Computed values

According to HSE06, V_Si near the SiO2/Si0.75Ge0.25(001) interface (Si0.75Ge0.25 pseudomorphic to Si) (7.8 Å into the Si0.75Ge0.25 from interface 1, at a site bonded to 1 Ge + 3 Si) (remark: one site in one model) has a net spin moment (charge state +1) of 1 μB, a shortest distance across the vacancy, Si-Ge (charge state +1) of 2.79 Å and a largest Hirshfeld spin of one atom, on Si (charge state +1) of 0.25 μB.

According to PBEsol at r2SCAN's lattice, the Fe_{Ga}–Be_{i} center in hexagonal gallium nitride (charge 0, Cs symmetry, local vibrational mode: the 2nd highest of 4 found about its light atoms) (remark: may lie within the host's longitudinal optical band) has a harmonic wavenumber of 754 cm-1.

At the r²SCAN level, an O atom (bonded to 1 In and 3 Zn; 2.63 Å from the defect) at an O vacancy holding one H (charge +1; as H on metal; the missing O was bonded to 1 Ga and 3 Zn; nearest metals Zn at 2.0 Å, Zn at 2.2 Å, Ga at 2.3 Å, Zn at 2.7 Å and Zn at 3.3 Å) in amorphous In-Ga-Zn oxide (In:Ga:Zn = 2:1:2) (remark: not checked against measurements; a learned potential made the glass; without the cell's charged background, about 0.2 eV higher per unit of positive charge; with the core hole its sign may differ) shows an initial-state O 1s binding-energy shift (relative to its element's mean in the defect-free film) of 0.09 eV and an initial-state O 1s binding-energy shift (relative to the same atom without the defect) of 0.27 eV.

According to rev-vdW-DF2, adsorbed SiCH3 on the Al/Cu-terminated (001) facet of the η2 phase of CuAl (lattice parameters a > c > b) has a net Bader charge on the adsorbate of -1.12 e, a work function change on adsorption (one adsorbate per 1.23 nm²) of -0.01 eV and a highest harmonic wavenumber of the adsorbate of 3028 cm-1.

According to r2SCAN+rVV10, rock salt Al0.75Sc0.25N with As on 8.33% of the anion sites (stress-free, one quasi-random Al36Sc12N44As4 cell) (remark: not checked against measurements) has a lattice constant a of 4.332 Å.

At the HSE06 on r2SCAN geometries level, a Zn atom (neighbours O at 1.93, 2.05 and 2.31 Å; H at 1.60 Å; nearest metal Ga at 2.83 Å; 1.6 Å from the defect) at interstitial H (charge -1; as H on metal; nearest metals Zn at 1.6 Å, Zn at 1.8 Å, Zn at 2.9 Å, In at 3.3 Å and Ga at 3.5 Å) in a-In–Ga–Zn–O with cation ratio In:Ga:Zn = 1:2:1 (remark: such values missed their lab check; a learned potential made the glass; usually not the lowest form at this charge; includes a lasting rearrangement of the glass; the sign means little, as η is near 1) shows a quadrupole coupling C_Q of ⁶⁷Zn of -29.1 MHz and a field-gradient asymmetry η of 0.92.

According to rev-vdW-DF2, H transfer to the surface (SiH2Cl2* → SiHCl2* + H*) on the Si-terminated NbSi2(10-12) slab with a preadsorbed I layer of 5.2 atoms nm⁻² (1.53 nm² cell) (remark: this method missed its lab check on clean surfaces' barriers; the layer rearranges into a higher form than its reference, and a lower one may exist; the barrier may be far too high, as the top wasn't joined to the reactant; any barrier to entering the layer is left out; no saddle, as the path falls straight to the products) has an energy of the proposed path's top relative to the gas-phase reactant of -0.13 eV.

According to harmonic transition-state theory on rev-vdW-DF2, the loss of one O atom from adsorbed N2O to the Ru(0001) surface, leaving N2* and O*, at a PF3 precoverage of 2.9 per nm² (1.02 nm² cell) (remark: this method missed its lab check on clean surfaces' barriers) has a log10 of the forward rate constant in s⁻¹ (200 °C) of 11.6, a log10 of the forward rate constant in s⁻¹ (300 °C) of 11.8, a log10 of the forward rate constant in s⁻¹ (400 °C) of 12.0, a log10 of the backward rate constant in s⁻¹ (300 °C, per site at unit coverages) of -14.1 and a log10 of the reaction probability per collision from the gas (300 °C, if the layer doesn't block it) of 0.0.

At the r2SCAN ΔSCF on r2SCAN+rVV10 geometries level, a Br atom (bonded to Ti) of intact adsorbed TiBr4 on Ir(111)-(2×2)-O (θ = 1/4, fcc sites) (coverage 0.98 per nm²) (remark: not checked against measurements; at best metastable, as a reacted form is lower; a bond of the surface opens) shows a core-level Br 3d5/2 binding-energy shift (relative to Br bonded to Ti in gaseous TiBr4, after adding the adsorbate-free surface's work function) of -1.96 eV, an initial-state part of the Br 3d5/2 shift (relative to Br bonded to Ti in gaseous TiBr4, after adding the adsorbate-free surface's work function) of -0.20 eV and a final-state (screening) part of the Br 3d5/2 shift (relative to Br bonded to Ti in gaseous TiBr4, after adding the adsorbate-free surface's work function) of -1.76 eV.

At the LAK on r2SCAN geometries level, an O atom (bonded to 1 In and 2 Ga; 3.60 Å from the defect) at interstitial H (charge -1; as H on metal; nearest metals In at 1.8 Å, Ga at 2.9 Å, Ga at 3.0 Å, Ga at 3.2 Å and Ga at 3.3 Å) in a-In-Ga-O (cation ratio In:Ga = 1:1) (remark: such values missed their lab check; a learned potential made the glass; usually not the lowest form at this charge) shows a quadrupole coupling C_Q of ¹⁷O of 5.10 MHz.

According to PBEsol on r2SCAN geometries, the recoil ejection of HfS from the surface of rearranged form of bare monoclinic HfO2(001), then modified (O replaced by S: 11.4 per nm²) (kick along the outward normal to the group HfS as a whole with ligands that it shared with its neighbours, which has 2 Hf-O, 4 Hf-S and 2 S-Hf bonds to the surface and whose Hf lies 1.36 Å below the highest atom, 1.06 nm² cell at 0 K) (remark: not checked against measurements) has a frozen-atom removal energy (to take neutral HfS far away with every atom frozen) of 15.30 eV.

According to r²SCAN, the Zr_{Si}–Zr_{Si} center in alpha-quartz silica (net spin 1 μB at charge +1 and 0 μB at charge 0) (remark: it has rearranged away from the named sites; the pair isn't bound at some charges; such energies were too low in their lab check) has a vertical emission energy if radiative (electron capture at charge +1) of 4.69 eV and a vertical photoionization energy (hole release from charge +1) of 1.92 eV.

According to RPBE ΔSCF on r2SCAN+rVV10 geometries, a Cl atom (bonded to Mo, and to 2 Mo of the surface) of intact adsorbed MoOCl4 on O(2×1)/Mo(110) with threefold-hollow adsorption at θ_O = 0.5 (coverage 0.89 per nm²) (remark: its lab check passed, but had no case like this; partly dissociated, with a bond stretched by over 18%; at best metastable, as a reacted form is lower) has a core-level Cl 2p3/2 binding energy (from the Fermi level, calibrated to one measured line) of 198.81 eV.

At the LDA level, vacancy-compensated Si-doped rocksalt ZnO (Si on 2.08% and vacancies on 2.08% of all cation sites) (stress-free, one quasi-random Zn46SiO48 cell) (remark: not checked against measurements) shows a lattice constant a of 4.205 Å.

At the r²SCAN level, a-In-Zn-O (cation ratio In:Zn = 5:1) (defect-free) (remark: such values missed their lab check, which had only other elements; a learned potential made the glass) shows a mean size of the quadrupole coupling C_Q of ¹¹⁵In (mean over 7 quenched samples) of 203 MHz, a mean size of the quadrupole coupling C_Q of ¹¹⁵In (lowest of 7 quenched samples) of 188 MHz, a mean size of the quadrupole coupling C_Q of ¹¹⁵In (highest of 7 quenched samples) of 210 MHz and a scatter (1σ) of the mean size of the quadrupole coupling C_Q of ¹¹⁵In (over 7 quenched samples) of 8 MHz.

According to G0W0@ωB97X-D3(BJ)//ωB97X-D3(BJ), gaseous AlMe2(OAc) (name: (acetato)dimethylaluminium) has a binding energy of occupied level 1 (counted from the highest, with levels of like energy grouped) of 10.0 eV.

According to harmonic transition-state theory on RPBE//rev-vdW-DF2, the reaction CoCp2* + H* → Co(Cp)* + CpH* on Co(0001) (remark: the path may rise further; a lower path, on which other bonds change too, may exist; an H atom lies under the surface at this top, so a lower path may exist; only an estimate, as no saddle converged) has a log10 of the forward rate constant in s⁻¹ (200 °C, per site at unit coverages) of -9.4, a log10 of the forward rate constant in s⁻¹ (300 °C, per site at unit coverages) of -5.7, a log10 of the forward rate constant in s⁻¹ (400 °C, per site at unit coverages) of -3.1 and a log10 of the backward rate constant in s⁻¹ (300 °C, per site at unit coverages) of -7.1.

At the r2SCAN+rVV10 level, the etch step HF(g) → F (on 1 La) + H (on 1 OH), with the surface's La-O parted (HF splitting its H-F bond, starting over La and O) on hydroxylated hexagonal La2O3(0001), with 10.0 OH per nm² (1.20 nm² cell) (remark: not checked against measurements; no saddle was found; the barrier from the intact adsorbed state is unknown; the surface has many forms, and lower ones may exist; the surface is metastable, as it has a lower form) shows an activation barrier (from the start of the path) of 0.00 eV.

At the r²SCAN level, an isolated [001] nanowire with a diameter of 1.23 nm, made of orthorhombic titanium disilicide [Cmcm, #63] (30 atoms per repeat, as Ti10Si20) shows a share of the bulk's bonds lost in the ideal cut (bonds of up to 3.1 Å) of 18 % and a share of undercoordinated atoms in the ideal cut of 67 %.

According to r²SCAN, a Ga atom (neighbours O at 1.88, 1.90 and 1.98 Å; H at 2.16 Å; nearest metal Ga at 2.64 Å; 1.57 Å from the defect) at an O vacancy with one H 2.2 Å away (charge 0; as H on metal; the missing O was bonded to 3 Ga; the metals nearest to the vacant site are Ga at 1.6 Å, Ga at 1.7 Å, Ga at 2.4 Å, Ga at 3.7 Å and Ga at 3.7 Å) in a-In–Ga–Zn–O with cation ratio In:Ga:Zn = 1:4:1 (remark: a learned potential made the glass; this form is never the stable one in HSE06) has a net s spin on the atom (in its PAW sphere) of 0.083 electrons, a net p spin on the atom (in its PAW sphere) of 0.068 electrons and a net d spin on the atom (in its PAW sphere) of 0.007 electrons.

At the HSE06 on r2SCAN geometries level, an O atom (of a hydroxyl; neighbours Ga at 1.91 Å (which has 5 O), Ga at 2.07 Å (5 O), In at 2.31 Å (6 O); H at 1.003 Å; 1.0 Å from the defect) at interstitial H (charge +1; as a hydroxyl; nearest metals Ga at 2.3 Å, Ga at 2.5 Å, Ga at 2.6 Å, In at 2.8 Å and In at 2.9 Å) in a-In-Ga-O (cation ratio In:Ga = 1:2) (remark: such values missed their lab check; a learned potential made the glass; the sign means little, as η is near 1) shows a quadrupole coupling C_Q of ¹⁷O of -4.53 MHz and a field-gradient asymmetry η of 0.96.

At the optB86b-vdW level, a bilayer of WSiGeN4 (N-Si-N-W-N-Ge-N from the bottom) in AbBcBbA CaAbAaC stacking (sites lettered from the bottom, anions in capitals) (remark: not checked against measurements) shows a valence band maximum relative to the vacuum above of -5.675 eV and a conduction band minimum relative to the vacuum above of -4.645 eV.

According to rev-vdW-DF2, the reaction Cu(P(CH3)3)(acac)* → Cu(CH3C(O)CHC(CH2)O)(P(CH3)3)* + H* on Al-terminated θ-CuAl2(001) precovered with 5.5 CH3 per nm² (1.83 nm² cell, acac: acetylacetonate) (remark: the surface itself rearranges; the layer rearranges into a higher form than its reference, and a lower one may exist) has a C-H distance in the transition state (breaking bond) of 1.64 Å, a magnitude of the transition state's imaginary frequency (rigid slab) of 1167 cm-1, a net Bader charge on the adsorbate in the transition state of -3.35 e and a zero-point correction to the forward barrier of -0.21 eV.

According to GGA-PBEsol, Ru diffusion along the Σ5 (310)[001] symmetric tilt grain boundary in fcc Rh (remark: the same calculation in r2SCAN missed its lab check; may depend on the cell's width; not relaxed in its magnetic state) has an activation energy in the easiest direction minus the bulk's of -2.87 eV and an activation energy in the easiest direction minus the bulk's, plus the segregation energy of -2.96 eV.